| Formula | Symmetry | Functional | Remark | Result |
|---|---|---|---|---|
| LaNi3Si2 | No. 194 | r²SCAN | - | L* 75; CIELAB a* (+ red, − green) 1; b* value 0.00; CIELAB chroma C* 1 |
| Co4AlS8 | No. 216 | r²SCAN | - | ε″ (interband, 3 eV) 7.5; ε″ (interband, 5 eV) 6.0 |
| Zr2Rh3Al | No. 194 | r²SCAN | - | mean atomic volume 16.3 Å^3/atom |
| Ti2Pt3Zn2 | No. 166 | r²SCAN | - | number of electrons in occupied 3d states per Ti atom 2.9; EF-referenced center of mass of the occupied Ti 3d partial DOS -2.87 eV; number of electrons in occupied 5d states per Pt atom 9.0; EF-referenced center of mass of the occupied Pt 5d partial DOS -4.28 eV; number of electrons in occupied 3d states per Zn atom 10; EF-referenced center of mass of the occupied Zn 3d partial DOS -7.59 eV |
| KNaCmNbO5 | No. 129 | r²SCAN | - | magnitude of CQ(Na) 1.86 MHz; Na NQR frequency ν_NQR (highest line) 0.930 MHz; principal EFG component Vzz at the Nb site 9.55 ×10²¹ V/m²; asymmetry parameter η of the Nb EFG tensor 0.00; magnitude of CQ(Nb) 73.9 MHz; Nb NQR frequency ν_NQR (highest line) 12.3 MHz |
| Mg6Pd5Sn | No. 71 | r²SCAN | - | number of electrons in occupied 4d states per Pd atom 9.6; EF-referenced center of mass of the occupied Pd 4d partial DOS -3.10 eV; number of electrons in occupied 5s states per Sn atom 1.7; EF-referenced center of mass of the occupied Sn 5s partial DOS -7.66 eV; number of electrons in occupied 5p states per Sn atom 3.8; EF-referenced center of mass of the occupied Sn 5p partial DOS -3.19 eV |
| Cs2PuI4Br2 | No. 12 | r2SCAN+U | - | number of electrons in occupied 5p states per Cs atom 6.0; normalized first moment of the occupied Cs 5p projected density of states about the VBM -7.30 eV; number of electrons in occupied 6d states per Pu atom 2.4; number of electrons in occupied 5f states per Pu atom 5.0; normalized first moment of the occupied Pu 5f projected density of states about the VBM -1.94 eV; number of electrons in occupied 5p states per I atom 5.3 |
| Nd3Tl | No. 221 | r²SCAN | - | electronic DOS at the Fermi energy 0.92 per eV per atom |
| AgNbCl6 | No. 12 | r2SCAN+rVV10 | - | mean atomic volume 25.0 Å^3/atom |
| NaHoSe2 | R-3m | r2SCAN+rVV10 | 4f levels left out | E_above_hull 0.0 meV atom⁻¹; mass density 5.79 g/cm^3 |
| ZrWGe | No. 62 | r²SCAN | - | Bader volume averaged over Zr sites 14.3 Å3; Bader volume averaged over W sites 19.2 Å3; Bader volume averaged over Ge sites 18.9 Å3 |
| LaMg8Ir4 | No. 139 | r²SCAN | - | electronic DOS at the Fermi energy 0.46 per eV per atom |
| Ca4Au3Ge | No. 139 | r²SCAN | - | volume-normalized absorption cross section of a small nanosphere in water (400–700 nm) 38 μm²/μm³; volume-normalized absorption cross section of a small nanosphere in water (700–1350 nm) 3.6 μm²/μm³ |
| C13H14N2O4 | P21 | r2SCAN+rVV10 | - | C44 4.8 GPa; C55 6.7 GPa; C66 4.8 GPa; C15 6.5 GPa; C25 -1.3 GPa; C35 0.4 GPa |
| Ba3Ti2TaO9 | No. 164 | r2SCAN+U | - | magnitude of CQ(Ta) 25.6 MHz; Ta NQR frequency ν_NQR (highest line) 5.48 MHz |
| MgPd3Ga2 | No. 123 | r²SCAN | - | shortest Pd–Ga bond length 2.60 angstrom; shortest Mg–Pd bond length 2.80 angstrom |